{"compound": "hydroxyl-covered monoclinic HfO2(-111) with OH densities of 2.3 nm⁻² (terminal) and 2.3 nm⁻² (bridging)", "system": "O atom (in GaHO; bonded to H and Ga, and to Hf of the surface) of the adsorbed product of the step O-H* + O-Ga(OH)2* → (O)2Ga(OH)* + H2O (earlier: GaMe3 binds at O-H and loses Me as CH4, then H2O replaces the grafted group's Me with OH, releasing CH4 (twice)), coverage 0.76 per nm²", "method": "r2SCAN ΔSCF on r2SCAN+rVV10 geometries", "remark": "not checked against measurements; the product may have lower forms", "O 1s BE shift from O with 2 bonded H neighbors in H2O vapor [eV]": -2.55, "initial-state component of the O 1s binding energy shift with respect to O coordinated by 2 H atoms in gaseous H2O [eV]": 0.70, "screening term in ΔEB(O 1s) relative to O bound to 2 H in H2O(g) [eV]": -3.25}
{"compound": "indium zinc oxide (amorphous, 1 In per 2 Zn)", "system": "O atom (neighbours Zn at 1.96 Å (which has 4 O), Zn at 1.98 Å (4 O), In at 2.14 Å (5 O), In at 2.46 Å (5 O); 3.73 Å from the defect) at an O vacancy (charge +2; the missing O was bonded to 5 Zn; nearest metals Zn at 2.0 Å, Zn at 2.1 Å, Zn at 2.1 Å, Zn at 2.5 Å and Zn at 2.5 Å)", "method": "HSE06 ΔSCF on r2SCAN geometries", "remark": "not checked against measurements; a learned potential made the glass; includes a lasting rearrangement of the glass; without the cell's charged background, about 0.2 eV higher per unit of positive charge", "ΔBE(O 1s) relative to the O mean in the defect-free film [eV]": -0.04}
{"compound": "hydroxylated (0001) slab of hexagonal La2O3 (OH coverage: 10.0 nm⁻²)", "system": "surface O atom (bonded to H and 2 La, and to Al of the adsorbate; donating an H bond to O; 0.2 Å above the adsorbate-free surface's top heavy atom) beside the adsorbed product of the step O-AlEt2* + H2O → O-AlEt(OH)* + C2H6 (earlier: AlEt3 monomer binds at O-H and loses Et as C2H6), coverage 0.83 per nm²", "method": "r2SCAN ΔSCF on r2SCAN+rVV10 geometries", "remark": "its lab check passed, but had no case like this; one of several forms of this termination; the surface is metastable, as it has a lower form; the substrate's O line converged slowly; the product may have lower forms; a little less sure, as it converged slowly", "oxygen 1s core-electron binding energy shift (ΔCEBE) from the same level in the substrate [eV]": 3.24, "O 1s core-level shift from the substrate line (final-state part only) [eV]": 1.58}
{"compound": "a-In–Ga–Zn–O with cation ratio In:Ga:Zn = 3:1:2", "system": "O atom (neighbours Zn at 1.89 Å (which has 4 O), Zn at 1.91 Å (5 O), In at 2.10 Å (6 O); 3.59 Å from the defect) at an O vacancy with one H 3.3 Å away (charge -1; as H on metal; the missing O was bonded to 3 In and 1 Zn; the metals nearest to the vacant site are In at 1.7 Å, In at 2.1 Å, In at 2.5 Å, In at 2.7 Å and Zn at 3.7 Å)", "method": "HSE06 ΔSCF on r2SCAN geometries", "remark": "not checked against measurements; a learned potential made the glass; it may ionize in a larger cell; metals trap two of the electrons, and in HSE06 such forms are almost never as stable as charge +1; without the cell's charged background, about 0.2 eV higher per unit of positive charge", "ΔBE(O 1s) relative to the O mean in the defect-free film [eV]": -0.89}
{"compound": "HfSiO4 on Si(001)", "system": "O atom (bonded to 2 Si at 1.67 to 1.68 Å with an angle of 139°; 1.7 Å from the defect's centre; at the interface) at a Si dangling bond (backed by two Si and one O) (charge 0; spin moment 1 μB; 0.7 Å into the Si from the interface) in a stack", "method": "r2SCAN ΔSCF on HSE06 geometries", "remark": "atoms' shifts narrowly missed their lab check; one small model of the interface; the mean of any spin-split line", "O 1s binding energy shift relative to the average inside the defect-free amorphous HfSiO4 [eV]": -0.11}
{"compound": "a-Al2O3-coated a-In3GaZn2O8", "system": "O atom (bonded to 1 H at 1.00 Å and 2 In at 2.13 to 2.23 Å; bonded to the added H; 2.2 Å into the amorphous In3GaZn2O8 from the interface) at C on O's site with added H (charge +5; 0.7 Å into the amorphous In3GaZn2O8 from the interface) in a stack", "method": "r2SCAN ΔSCF on HSE06 geometries", "remark": "atoms' shifts narrowly missed their lab check; one small model of the interface; includes a wider rearrangement of the stack; an unsure alignment; atoms move off their sites", "EB(O 1s, with defect) − EB(O 1s, same atom without defect) [eV]": 0.94}
{"compound": "Ti3AlC(001)/a-HfO2/Ti3AlC(001) stack", "system": "O atom (bonded to 3 Hf at 1.99 to 2.04 Å; 2.5 Å from the defect's centre; 4.7 Å into the amorphous HfO2 from the electrode's outer plane) at an O vacancy (3.8 Å into the amorphous HfO2 from the electrode's outer plane) in a stack", "method": "LAK ΔSCF on r2SCAN geometries", "remark": "atoms' shifts narrowly missed their lab check; one small model of the interface; the stack's own moments are left out", "EB(O 1s, with defect) − EB(O 1s, same atom without defect) [eV]": -0.18}
{"compound": "rhombohedral lanthanum aluminate", "system": "Co(Al) defect, charge 0, atom: O with 1 Al at 1.92 Å, 1 Co at 1.92 Å and 4 La at 2.48 to 2.87 Å, 1.9 Å from the defect", "method": "PBEsol ΔSCF on r2SCAN geometries", "remark": "such values missed their lab check", "O 1s core-level binding energy shift from the defect-free crystal [eV]": -0.02}
{"compound": "a-Al2O3/β-Ga2O3(-201)", "system": "O atom (bonded to 1 Al at 1.99 Å and 3 Ga at 2.02 to 2.06 Å; 2.6 Å from the defect's centre; 1.2 Å into the β-Ga2O3 from the interface) at an O vacancy (charge 0; 3.1 Å into the β-Ga2O3 from the interface) in a stack", "method": "PBEsol ΔSCF on HSE06 geometries", "remark": "atoms' shifts narrowly missed their lab check; one small model of the interface; the glass has partly ordered", "ΔBE of the O 1s level relative to the mean β-Ga2O3 line without the defect [eV]": -0.01, "initial-state part of the O 1s shift (relative to the mean line inside the β-Ga2O3 without the defect) [eV]": 0.20, "final-state (screening) part of the O 1s shift (relative to the mean line inside the β-Ga2O3 without the defect) [eV]": -0.21}
{"compound": "a-In–Ga–Zn–O with cation ratio In:Ga:Zn = 1:1:4", "system": "O atom (neighbours Zn at 1.84 Å (which has 3 O), Zn at 1.96 Å (5 O), In at 2.13 Å (5 O)), defect-free, quenched sample 5", "method": "HSE06 ΔSCF on r2SCAN geometries", "remark": "not checked against measurements; a learned potential made the glass", "ΔBE(O 1s) relative to the O mean in the defect-free film [eV]": -0.21}
{"compound": "a-Al2O3-coated a-InGaZn4O7", "system": "O atom (bonded to 3 Al at 1.76 to 1.80 Å; 1.9 Å into the amorphous Al2O3 from the interface) in a stack", "method": "r2SCAN ΔSCF on HSE06 geometries", "remark": "atoms' shifts narrowly missed their lab check; one small model of the interface", "O 1s CLS vs. mean BE inside a-Al2O3 [eV]": 0.83}
{"compound": "a-In–Ga–Zn–O with cation ratio In:Ga:Zn = 2:3:1", "system": "O atom (neighbours Ga at 1.85 Å (which has 4 O), Zn at 2.11 Å (5 O), In at 2.13 Å (6 O), In at 2.24 Å (6 O)), defect-free, quenched sample 3", "method": "HSE06 ΔSCF on r2SCAN geometries", "remark": "not checked against measurements; a learned potential made the glass", "ΔBE(O 1s) relative to the O mean in the defect-free film [eV]": -0.19}
{"compound": "TiN(111)/orthorhombic Hf0.5Zr0.5O2/TiN(111) stack", "system": "O atom (bonded to 1 Zr at 2.02 Å and 3 Ti at 2.07 to 2.12 Å; 2.9 Å from the defect's centre; 1.1 Å outside the electrode's outer plane that the polarization points towards) at Cl on O's site (1.6 Å into the orthorhombic Hf0.5Zr0.5O2 from the electrode's outer plane that the polarization points towards) in a stack", "method": "r2SCAN ΔSCF", "remark": "atoms' shifts narrowly missed their lab check; one small model of the interface; includes a wider rearrangement of the stack; atoms move off their sites; the stack's own moments are left out", "EB(O 1s, with defect) − EB(O 1s, same atom without defect) [eV]": 0.31}
{"compound": "a-Al2O3-coated a-InGaZnO4", "system": "O atom (bonded to 1 H at 0.98 Å and 2 In at 2.11 to 2.20 Å; bonded to the added H; 4.1 Å into the amorphous InGaZnO4 from the interface) at C on O's site with added H (charge +7; 2.8 Å into the amorphous InGaZnO4 from the interface) in a stack", "method": "r2SCAN ΔSCF on HSE06 geometries", "remark": "atoms' shifts narrowly missed their lab check; one small model of the interface; includes a wider rearrangement of the stack; an unsure alignment; atoms move off their sites", "O 1s binding energy shift relative to the average inside the defect-free amorphous InGaZnO4 [eV]": 2.08}
{"compound": "a-In–Ga–Zn–O with cation ratio In:Ga:Zn = 4:1:1", "system": "O atom (neighbours In at 2.10 Å (which has 5 O), In at 2.15 Å (5 O), In at 2.18 Å (4 O); 2.34 Å from the defect) at an O vacancy with one H 3.6 Å away (charge -1; as H on metal; the missing O was bonded to 2 In, 1 Ga and 1 Zn; the metals nearest to the vacant site are Zn at 1.8 Å, In at 1.8 Å, Zn at 2.5 Å, In at 2.7 Å and In at 3.5 Å)", "method": "HSE06 ΔSCF on r2SCAN geometries", "remark": "not checked against measurements; a learned potential made the glass; it may ionize in a larger cell; metals trap two of the electrons, and in HSE06 such forms are almost never as stable as charge +1; without the cell's charged background, about 0.2 eV higher per unit of positive charge", "ΔBE(O 1s) relative to the O mean in the defect-free film [eV]": -1.02}
{"compound": "GeO2/Ge(001)", "system": "O atom (bonded to 2 Ge at 1.73 to 1.80 Å with an angle of 140°; 3.7 Å from the defect's centre; 1.8 Å into the amorphous GeO2 from the interface) at a Ge dangling bond (backed by three Ge) (charge -1; 0.6 Å into the Ge from the interface) in a stack", "method": "HSE06 ΔSCF", "remark": "atoms' shifts narrowly missed their lab check; one small model of the interface", "O 1s binding energy shift relative to the average inside the defect-free amorphous GeO2 [eV]": -1.13}
{"compound": "SiO2/Si0.25Ge0.75(001) with the substrate at its relaxed lattice constant", "system": "O atom (bonded to 2 Si at 1.60 to 1.66 Å with an angle of 134°; 3.4 Å from the defect's centre; 1.5 Å into the amorphous SiO2 from the interface) at a Ge dangling bond (backed by two Ge and one Si) (charge -1; 0.3 Å into the Si0.25Ge0.75 from the interface) in a stack", "method": "r2SCAN ΔSCF on HSE06 geometries", "remark": "atoms' shifts narrowly missed their lab check; one small model of the interface; the alloy is an ordered stand-in", "O 1s binding energy shift relative to the average inside the defect-free amorphous SiO2 [eV]": -1.49}
{"compound": "gallium zinc oxide (amorphous, 1 Ga per 5 Zn)", "system": "O atom (neighbours Ga at 1.90 Å (which has 4 O), Ga at 2.02 Å (5 O), Zn at 2.06 Å (4 O), Zn at 2.12 Å (4 O); 3.36 Å from the defect) at an O vacancy (charge +2; the missing O was bonded to 1 Ga and 2 Zn; nearest metals Zn at 1.8 Å, Zn at 1.8 Å, Ga at 2.9 Å, Zn at 3.1 Å and Zn at 3.5 Å)", "method": "HSE06 ΔSCF on r2SCAN geometries", "remark": "not checked against measurements; a learned potential made the glass; without the cell's charged background, about 0.2 eV higher per unit of positive charge", "ΔBE(O 1s) relative to the O mean in the defect-free film [eV]": 0.54}
{"compound": "bare anatase TiO2(101)", "system": "O atom (bonded to C, and to Ti of the surface) of intact adsorbed acetone, coverage 0.86 per nm²", "method": "PBEsol ΔSCF on r2SCAN+rVV10 geometries", "remark": "not checked against measurements", "core-level O 1s binding-energy shift (relative to O bonded to C in gaseous acetone) [eV]": 0.38}
{"compound": "pristine GaN(10-10)", "system": "O atom (bonded to H and C; donating an H bond to N) of intact adsorbed acetylacetone (enol), coverage 1.01 per nm²", "method": "HSE06 ΔSCF on r2SCAN+rVV10 geometries", "remark": "not checked against measurements; at best metastable, as a reacted form is lower", "core-level O 1s binding-energy shift relative to O bonded to H and C in gaseous Hacac [eV]": -2.18}
{"compound": "a-HfO2-coated a-In3GaZn2O8", "system": "O atom (bonded to 1 Ga at 1.94 Å, 2 In at 2.20 to 2.24 Å and 1 Hf at 2.37 Å; 4.3 Å from the defect's centre; 1.1 Å into the amorphous In3GaZn2O8 from the interface) at an O vacancy (charge +2; 0.5 Å into the amorphous In3GaZn2O8 from the interface) in a stack", "method": "PBEsol ΔSCF on HSE06 geometries", "remark": "atoms' shifts narrowly missed their lab check; one small model of the interface; includes a wider rearrangement of the stack", "EB(O 1s, with defect) − EB(O 1s, same atom without defect) [eV]": 0.59, "initial-state contribution to the O 1s core-level shift relative to the same atom without the defect [eV]": 0.46, "ΔEB^final(O 1s), screening term only, vs. the same atom without the defect [eV]": 0.13}
{"compound": "a-In–Ga–Zn–O with cation ratio In:Ga:Zn = 2:1:2", "system": "O atom (neighbours Zn at 2.09 Å (which has 4 O), In at 2.22 Å (5 O), In at 2.23 Å (5 O), In at 2.34 Å (7 O)), defect-free, quenched sample 5", "method": "LAK ΔSCF on r2SCAN geometries", "remark": "not checked against measurements; a learned potential made the glass", "ΔBE(O 1s) relative to the O mean in the defect-free film [eV]": 0.00}
{"compound": "indium gallium oxide (amorphous, 1 In per 1 Ga)", "system": "hydroxyl's O at interstitial H (charge +1)", "method": "r2SCAN ΔSCF", "remark": "a learned potential made the glass; without the cell's charged background, about 0.2 eV higher per unit of positive charge; some sites include a lasting rearrangement of the glass", "O 1s core-level binding energy shift relative to the O average in the defect-free film, averaged over the 9 sites bonded to 1 In and 1 Ga [eV]": 1.25}
{"compound": "film of SiO2 on (001) Si0.5Ge0.5 fully strained to Si", "system": "O atom (bonded to 2 Si at 1.61 Å with an angle of 148°; 3.3 Å from the defect's centre; 0.8 Å into the amorphous SiO2 from the interface) at a Si dangling bond (backed by two Si and one Ge, a model of the Pb1 centre) (charge 0; spin moment 1 μB; 1.0 Å into the Si0.5Ge0.5 from the interface) in a stack", "method": "r2SCAN ΔSCF on HSE06 geometries", "remark": "atoms' shifts narrowly missed their lab check; one small model of the interface; the alloy is an ordered stand-in; the mean of any spin-split line", "O 1s binding energy shift relative to the average inside the defect-free amorphous SiO2 [eV]": -0.71}
{"compound": "indium gallium oxide (amorphous, 3 In per 1 Ga)", "system": "O atom (neighbours Ga at 1.98 Å (which has 4 O), Ga at 2.08 Å (5 O), In at 2.24 Å (5 O), In at 2.29 Å (5 O); 2.19 Å from the defect) at an O vacancy (charge +2; the missing O was bonded to 2 In and 1 Ga; nearest metals In at 2.3 Å, Ga at 2.3 Å, In at 2.4 Å, Ga at 3.2 Å and In at 3.4 Å)", "method": "LAK ΔSCF on r2SCAN geometries", "remark": "not checked against measurements; a learned potential made the glass; includes a lasting rearrangement of the glass; without the cell's charged background, about 0.2 eV higher per unit of positive charge", "ΔBE(O 1s) relative to the O mean in the defect-free film [eV]": 0.60}
{"compound": "heterostructure of Al2O3 on 4H-SiC with (0001) substrate orientation", "system": "O atom (bonded to 3 Al at 1.76 to 1.89 Å; 3.9 Å from the defect's centre; 4.3 Å into the amorphous Al2O3 from the interface at the C face (000-1) of 4H-SiC) at an O vacancy (charge 0; 2.1 Å into the amorphous Al2O3 from the interface at the C face (000-1) of 4H-SiC) in a stack", "method": "r2SCAN ΔSCF on HSE06 geometries", "remark": "atoms' shifts narrowly missed their lab check; one small model of the interface", "O 1s binding energy shift relative to the average inside the defect-free amorphous Al2O3 [eV]": -0.71}
{"compound": "hydroxylated m-ZrO2(-111) slab with 4.5 bridge-bonded OH per nm² of surface", "system": "O atom (bonded to C and Al, and to Zr of the surface) of intact adsorbed AlMe2(OiPr), coverage 0.75 per nm²", "method": "r2SCAN ΔSCF on r2SCAN+rVV10 geometries", "remark": "not checked against measurements; a bond of the surface opens", "ΔEB(O 1s) relative to gas-phase Al(CH3)2(OiPr) (O bonded to C and Al) [eV]": -0.63, "initial-state part of the O 1s shift (relative to O bonded to C and Al in gaseous AlMe2(OiPr)) [eV]": 0.81, "final-state (screening) part of the O 1s shift (relative to O bonded to C and Al in gaseous AlMe2(OiPr)) [eV]": -1.44}
{"compound": "hafnon (hafnium silicate)", "system": "H(i)-Al(Si) complex, charge 0, atom: O with 1 Al at 1.71 Å and 2 Hf at 2.03 to 2.19 Å, 1.7 Å from the defect", "method": "HSE06 ΔSCF on r2SCAN geometries", "remark": "such values missed their lab check", "O 1s core-level binding energy shift from the defect-free crystal [eV]": -0.86}
{"compound": "a-In–Ga–Zn–O with cation ratio In:Ga:Zn = 2:1:3", "system": "O atom (neighbours Zn at 1.83 Å (which has 4 O), Zn at 1.87 Å (4 O), In at 2.08 Å (5 O)), defect-free, quenched sample 7", "method": "HSE06 ΔSCF on r2SCAN geometries", "remark": "not checked against measurements; a learned potential made the glass", "ΔBE(O 1s) relative to the O mean in the defect-free film [eV]": -0.69}
{"compound": "amorphous In-Ga-Zn oxide (In:Ga:Zn = 1:4:1)", "system": "O atom (neighbours Zn at 1.93 Å (which has 5 O), Zn at 1.95 Å (4 O), Ga at 2.05 Å (5 O), In at 2.47 Å (4 O); 3.47 Å from the defect) at an O vacancy (charge 0; the missing O was bonded to 1 In, 1 Ga and 1 Zn; nearest metals Ga at 1.5 Å, In at 1.8 Å, Zn at 2.5 Å, Ga at 3.3 Å and Ga at 3.5 Å)", "method": "LAK ΔSCF on r2SCAN geometries", "remark": "not checked against measurements; a learned potential made the glass", "ΔBE(O 1s) relative to the O mean in the defect-free film [eV]": -0.79}
{"compound": "bare Ru(0001)", "system": "O atom (bonded to C and Hf, and to Ru of the surface; one of 3 alike) of intact adsorbed Hf(OEt)4, coverage 0.63 per nm²", "method": "RPBE ΔSCF on r2SCAN+rVV10 geometries", "remark": "not checked against measurements", "core-level O 1s binding-energy shift (relative to O bonded to C and Hf in gaseous Hf(OEt)4, a mean over 4 such atoms, after adding the adsorbate-free surface's work function) [eV]": -0.65}
{"compound": "gallium zinc oxide (amorphous, 5 Ga per 1 Zn)", "system": "O atom (neighbours Ga at 1.91 Å (which has 4 O), Zn at 2.03 Å (4 O), Ga at 2.13 Å (5 O), Ga at 2.21 Å (5 O); 3.1 Å from the defect) at an O vacancy (charge +2; the missing O was bonded to 2 Ga and 1 Zn; nearest metals Zn at 2.2 Å, Ga at 2.4 Å, Ga at 2.9 Å, Zn at 3.3 Å and Ga at 3.3 Å)", "method": "LAK ΔSCF on r2SCAN geometries", "remark": "not checked against measurements; a learned potential made the glass; includes a lasting rearrangement of the glass; without the cell's charged background, about 0.2 eV higher per unit of positive charge", "ΔBE(O 1s) relative to the O mean in the defect-free film [eV]": -0.10}